Simulation summary

compound  symmetry  system  functional  calculated band gap [eV]
HI  Cmc21  at 1 GPa  TASK  4.08